We ran r2SCAN meta-GGA on a (010)-oriented CaO2 surface (C2/c, #15) (5.3 Å film) and found that its electron affinity is 1.1 eV.

We ran r2SCAN meta-GGA on a (11-20)-oriented SrInAlGe2 surface (P3m1, #156) (8.7 Å film) and found that its electron affinity is 3.5 eV.

We ran BLYP on a (110)-oriented AgAlO2 surface (I-42d, #122) (10.5 Å film) and found that its electron affinity is 4.6 eV.

When a (10-10)-oriented Pb4Cd2Se5Te surface (P-3m1, #164) (7.4 Å film) is calculated with optB88-vdW, the electron affinity is 4.2 eV.

We ran r2SCAN meta-GGA on a (101)-oriented Tl2SeCl2Br4 surface (I4/m, #87) (5.8 Å film) and found that its electron affinity is 4.6 eV.

When a (11-20)-oriented LiBaP surface (P6_3/mmc, #194) (6.7 Å film) is calculated with HSEsol, the electron affinity is 2.5 eV.

We ran GGA-PBEsol on a (100)-oriented SrZnOTe surface (Cmc2_1, #36) (10.6 Å film) and found that its electron affinity is 2.8 eV.

When a (010)-oriented InGa3AlSb5 surface (Cm, #8) (4.4 Å film) is calculated with HSE06 hybrid DFT, the electron affinity is 3.6 eV.